yttrium orthoniobate (YNbO4) (P-4m2, no. 115), under an applied pressure of 3 GPa by LDA → unit cell dimension a 3.501 Å, length of lattice vector c 5.237 Å, crystal density 6.358 g cm⁻³, d_max from O to its first coordination shell 2.515 Å, volume change -1.472 %; vs lab value: YNbO4 (C2/c) at ambient pressure: density 5.52 g/cm³